Calculated properties

cesium arsenide Cs2As3 (space group Fmmm); DD-r2SCANH with spin-orbit coupling; energy by which the lowest direct gap exceeds the band gap with the DD-r2SCANH functional 0.11 eV
KPF6 (space group R-3); DD-r2SCANH; energy by which the lowest direct gap exceeds the band gap with the DD-r2SCANH functional 0.00 eV
SrZrTeO6 (space group P312); DD-r2SCANH with spin-orbit coupling; energy by which the lowest direct gap exceeds the band gap with the DD-r2SCANH functional 0.07 eV
lithium tin oxide Li6Sn2O7 (space group P-1); DD-r2SCANH with spin-orbit coupling; energy by which the lowest direct gap exceeds the band gap with the DD-r2SCANH functional 0.00 eV
RbGe3As3 (space group Pnma); DD-r2SCANH with spin-orbit coupling; energy by which the lowest direct gap exceeds the band gap with the DD-r2SCANH functional 0.10 eV
YBO3 (space group Pnma); DD-r2SCANH with spin-orbit coupling; energy by which the lowest direct gap exceeds the band gap with the DD-r2SCANH functional 0.02 eV
Ga2GeSe (space group I-42d); DD-r2SCANH with spin-orbit coupling; energy by which the lowest direct gap exceeds the band gap with the DD-r2SCANH functional 0.00 eV
hexagonal ZnS; DD-r2SCANH with spin-orbit coupling; energy by which the lowest direct gap exceeds the band gap with the DD-r2SCANH functional 0.00 eV
As2S5 (space group Fdd2); DD-r2SCANH with spin-orbit coupling; energy by which the lowest direct gap exceeds the band gap with the DD-r2SCANH functional 0.10 eV
perovskite CdHfO3; DD-r2SCANH with spin-orbit coupling; energy by which the lowest direct gap exceeds the band gap with the DD-r2SCANH functional 0.00 eV
mercury cadmium zinc sulfide Hg2CdZnS4 (space group I-42m); DD-r2SCANH with spin-orbit coupling; energy by which the lowest direct gap exceeds the band gap with the DD-r2SCANH functional 0.00 eV
Mg6Ge2Si (space group Immm); DD-r2SCANH with spin-orbit coupling; energy by which the lowest direct gap exceeds the band gap with the DD-r2SCANH functional 0.31 eV
Ruddlesden-Popper Sr2TiO4 (space group I4/mmm); DD-r2SCANH with spin-orbit coupling; energy by which the lowest direct gap exceeds the band gap with the DD-r2SCANH functional 0.16 eV
GaSiO3 (space group P-31m); DD-r2SCANH with spin-orbit coupling; energy by which the lowest direct gap exceeds the band gap with the DD-r2SCANH functional 0.00 eV
barium titanium oxide Ba3Ti2O7 (space group I4/mmm); DD-r2SCANH with spin-orbit coupling; energy by which the lowest direct gap exceeds the band gap with the DD-r2SCANH functional 0.00 eV
NbBO4 (space group I4_1/amd); DD-r2SCANH with spin-orbit coupling; energy by which the lowest direct gap exceeds the band gap with the DD-r2SCANH functional 0.02 eV
K2PbO2 (space group P-1); DD-r2SCANH with spin-orbit coupling; energy by which the lowest direct gap exceeds the band gap with the DD-r2SCANH functional 0.00 eV
MgAl2SnN4 (space group I-42m); DD-r2SCANH with spin-orbit coupling; energy by which the lowest direct gap exceeds the band gap with the DD-r2SCANH functional 0.00 eV
Li2MgGeO4 (space group Pc); DD-r2SCANH with spin-orbit coupling; energy by which the lowest direct gap exceeds the band gap with the DD-r2SCANH functional 0.00 eV
NaAsTe2 (space group C2/c); DD-r2SCANH with spin-orbit coupling; energy by which the lowest direct gap exceeds the band gap with the DD-r2SCANH functional 0.13 eV
lanthanum gallium oxide LaGaO3 (space group Pm-3m); DD-r2SCANH with spin-orbit coupling; energy by which the lowest direct gap exceeds the band gap with the DD-r2SCANH functional 0.22 eV
rubidium gold germanide Rb3AuGe4 (space group Pmmn); DD-r2SCANH with spin-orbit coupling; energy by which the lowest direct gap exceeds the band gap with the DD-r2SCANH functional 0.20 eV
Al2TeS2 (space group I41md); DD-r2SCANH with spin-orbit coupling; energy by which the lowest direct gap exceeds the band gap with the DD-r2SCANH functional 0.08 eV
Si2Se (space group Cmcm); DD-r2SCANH with spin-orbit coupling; energy by which the lowest direct gap exceeds the band gap with the DD-r2SCANH functional 0.00 eV